DFT results

We ran DFT (r2SCAN) on La2RhAuZn (P21/m) and found that its formation energy is -0.74 eV/atom.